First-principles data

Compound	System	Functional	Mean bond length from Mo to the ligand's phenolic O [Å]	Mean bond length from Mo to the ligand's phenolic OH [Å]	Mean bond length from Mo to oxo [Å]	Mean bond length from Mo to hydroxide [Å]	Mean bond length from Mo to water [Å]	Number of hydrogen bonds donated to the outer waters
[MoO<sub>2</sub>(C<sub>6</sub>H<sub>5</sub>O<sub>2</sub>)(OH)(H<sub>2</sub>O)](aq)	octahedral, singlet, ligand bound by 1 phenolic O and 1 phenolic OH, protonated at coordinated phenolic O; ligand, in any protonation state: catecholate	B3LYP-D4/C-PCM with 12 explicit outer waters	1.983	2.337	1.716	1.895	2.297	4